An In atom (neighbours O at 2.04, 2.07, 2.10, 2.19 and 2.45 Å; nearest metal Zn at 2.87 Å; 6.17 Å from the defect) at an O vacancy holding one H (charge 0; as H on metal; the missing O was bonded to 2 In and 1 Zn; nearest metals In at 2.0 Å, Zn at 2.1 Å, In at 2.6 Å, Ga at 3.2 Å and Ga at 3.3 Å) in amorphous InGaZnO4 (cooled at 270 K/ps) was studied in LAK on r²SCAN geometries (remark: not checked against measurements; a learned potential made the glass; it may ionize in a larger cell; the isotropic part lacks core polarization; this form is never the stable one in HSE06), where its Fermi contact term for ¹¹⁵In equals 177 MHz, its smallest-magnitude eigenvalue of the In-115 hyperfine matrix equals 174 MHz, its ¹¹⁵In HFCC (intermediate-magnitude principal component) equals 174 MHz and its ¹¹⁵In hyperfine coupling tensor principal component (largest in magnitude) equals 183 MHz.